DFT results

According to r2SCAN+rVV10 with HSE06 band edges, R-3c Ga2O3(0001) on R-3c AlF3(10-11) has a VBO (Ga₂O₃ − AlF₃) of 2.49 eV and a CBO (Ga₂O₃ − AlF₃) of -3.62 eV. According to r2SCAN, ordered Zr₀.₅Ti₁.₅Fe in P4/mmm, tetragonal has a mean spins by Hirshfeld partitioning (Fe) of 1.35 μB.